Simulation summary

| compound | case | theory | remark | result |
|---|---|---|---|---|
| the gas-phase reaction NbCl5 + H2 → NbHCl4 + HCl | - | ωB97M(2)//PBE0-D3(BJ) | not checked against measurements | enthalpy of reaction at 298 K 95.5 kJ mol⁻¹ |
| gas-phase reaction MoOF4 + SiCl(OSiH3)3 → MoOClF3 + SiF(OSiH3)3 | second reactant: a molecular model of a chloride; surface modeled: silica | PW6B95-D3(BJ)//ωB97X-D3(BJ) | not checked against measurements | ΔH_rxn at 298 K -38.0 kJ mol⁻¹ |
| the gas-phase reaction B(OtBu)3 + HF → BF(OtBu)2 + tBuOH | - | ωB97M(2)//PBE0-D3(BJ) | not checked against measurements | enthalpy of reaction at 298 K -18.0 kJ mol⁻¹ |
| the gas-phase reaction SiH3(vinyl) → SiH4 + C2H2 | - | PBE0-D3(BJ) | not checked against measurements | enthalpy of reaction at 298 K 194.0 kJ mol⁻¹; reaction entropy change at 298 K, 1 bar 118 J/(mol K) |